First-principles data

unsupported 6-cation-layer ZrO2 (110) slab cleaved from the tetragonal P42/nmc phase, indexed to lattice parameters 3.6, 3.6 and 5.2 Å, peroxo groups on both faces, from 2 added O per 26 Å² cell on each | r2SCAN+rVV10 (remark: not checked against measurements; the k-mesh can miss a band edge) | mean ionization potential (IP) of the top and bottom surfaces 7.06 eV | electron affinity E_vac − EC (avg. of both sides) 3.85 eV | calculated Eg (counting any surface states) 3.2 eV
a free-standing (111) film of 5 cation layers cut from non-polar orthorhombic (Pbcn) Hf0.5Zr0.5O2, indexed on a 4.9 × 5.7 × 5.2 Å cell, Hf and Zr in alternate planes, at +3% biaxial strain, bare | r2SCAN+rVV10 (remark: not checked against measurements; it may have no barrier to the lower form; only metastable; the k-mesh can miss a band edge) | ionisation energy EI on the P+ side 6.78 eV | E_vac − E_VBM at the negative polar surface 6.87 eV | electron affinity of the positive polar surface 2.65 eV | electron affinity E_vac − EC on the side with negative bound polarization charge 2.74 eV | calculated Eg (counting any surface states) 4.1 eV
unsupported 6-cation-layer HfO2 (010) slab cleaved from the monoclinic P21/c phase, bare 2×1 slab | r2SCAN+rVV10 (remark: the same calculation in HSE06 missed its lab check; the k-mesh can miss a band edge) | IP (bulk VBM, average of both sides) 8.27 eV